DFT results

intermetallic SrCe3Hg4 (Im-3m) by hybrid DFT (HSE06) (remark: doubtful: it includes the strain energy of another functional's geometry) => energy of mixing from CeHg and SrHg in the Pm-3m structure 34.25 meV/atom